## (121)-oriented Ca$_{3}$Pd$_{4}$As$_{4}$ surface (Immm, orthorhombic)
RPBE results
remark: on (121), with the saddle 1.53 eV below the gas
barrier to splitting gaseous O2 in RPBE: 0.00 eV